DFT results

ωB97X-D3(BJ) gives gaseous Al(C5Me5)Me (name: methyl(pentamethylcyclopentadienyl)aluminium) a vibrational zero-point energy of 7.037 eV.
ωB97X-D3(BJ) gives gaseous MoFCl3 (name: trichlorofluoromolybdenum) a vibrational zero-point energy of 0.161 eV, a lowest vibrational frequency in the harmonic approximation of 92 cm-1 and a max. harmonic vib. freq. of 704 cm-1.
ωB97X-D3(BJ) predicts that gaseous WHF (name: fluorohydridotungsten) has a vibrational zero-point energy of 0.192 eV.
ωB97X-D3(BJ) predicts that gaseous CClI3⁺ (doublet, rearranged, cation of: chlorotriiodomethane) has a vibrational zero-point energy of 0.195 eV, a lowest vibrational frequency in the harmonic approximation of 93 cm-1 and a max. harmonic vib. freq. of 845 cm-1.
ωB97X-D3(BJ) gives gaseous Ga(NHMe) (name: (methylamido)gallium) a vibrational zero-point energy of 1.442 eV, a lowest vibrational frequency in the harmonic approximation of 162 cm-1 and a max. harmonic vib. freq. of 3592 cm-1.
ωB97X-D3(BJ) gives gaseous MnH⁻ (sextet, anion of: manganese monohydride) a vibrational zero-point energy of 0.073 eV and a harm. freq. of 1176 cm-1.
ωB97X-D3(BJ) gives gaseous BiS (name: bismuth monosulfide) a vibrational zero-point energy of 0.031 eV and a harm. freq. of 495 cm-1.
ωB97X-D3(BJ) predicts that gaseous MoHCl2⁺ (triplet, cation of: dichlorohydridomolybdenum) has a vibrational zero-point energy of 0.240 eV.
ωB97X-D3(BJ) gives gaseous La(SiH3)3⁻ (doublet, anion of: tris(silyl)lanthanum) a vibrational zero-point energy of 1.825 eV.
ωB97X-D3(BJ) predicts that gaseous Hf(OMe)3(SMe) (name: (methanethiolato)trimethoxohafnium) has a vibrational zero-point energy of 4.453 eV.
ωB97X-D3(BJ) gives gaseous InBr3(C2H4)⁺ (doublet, cation of: tribromo(ethylene)indium) a vibrational zero-point energy of 1.521 eV.
ωB97X-D3(BJ) gives gaseous AlMe2(NHMe) (name: dimethyl(methylamido)aluminium) a vibrational zero-point energy of 3.429 eV.
ωB97X-D3(BJ) gives gaseous Mn(allyl) (name: (allyl)manganese) a vibrational zero-point energy of 1.865 eV.
ωB97X-D3(BJ) gives gaseous Nb(NtBu)Cl⁺ (doublet, cation of: (tert-butylimido)chloroniobium) a vibrational zero-point energy of 3.500 eV.
ωB97X-D3(BJ) gives gaseous MoO(OMe)2⁺ (doublet, cation of: dimethoxooxomolybdenum) a vibrational zero-point energy of 2.382 eV.
ωB97X-D3(BJ) gives gaseous SeI3⁻ (singlet, anion of: selenium triiodide) a vibrational zero-point energy of 0.046 eV.
ωB97X-D3(BJ) predicts that gaseous Al(tBu) (name: (tert-butyl)aluminium) has a vibrational zero-point energy of 3.264 eV.
ωB97X-D3(BJ) gives gaseous WCp(CO)2 (name: dicarbonyl(cyclopentadienyl)tungsten) (remark: a ground state's spin is unsure) a vibrational zero-point energy of 2.777 eV.
ωB97X-D3(BJ) predicts that gaseous IrFCl3⁻ (triplet, anion of: trichlorofluoroiridium) has a vibrational zero-point energy of 0.150 eV, a lowest vibrational frequency in the harmonic approximation of 35 cm-1 and a max. harmonic vib. freq. of 591 cm-1.
ωB97X-D3(BJ) gives gaseous SnMe2Br⁻ (singlet, anion of: bromodimethyltin) a vibrational zero-point energy of 1.930 eV.
ωB97X-D3(BJ) predicts that gaseous SOI2⁻ (doublet, anion of: diiodooxosulfur) has a vibrational zero-point energy of 0.119 eV.
ωB97X-D3(BJ) predicts that gaseous In(O2CH)2 (name: bis(formato)indium) has a vibrational zero-point energy of 1.284 eV.
ωB97X-D3(BJ) predicts that gaseous Nb(NH2)3⁺ (doublet, cation of: triamidoniobium) has a vibrational zero-point energy of 2.063 eV.
ωB97X-D3(BJ) predicts that gaseous SiH2(SH)⁺ (singlet, cation of: dihydrido(sulfanyl)silicon) has a vibrational zero-point energy of 0.717 eV, a lowest vibrational frequency in the harmonic approximation of 515 cm-1 and a max. harmonic vib. freq. of 2703 cm-1.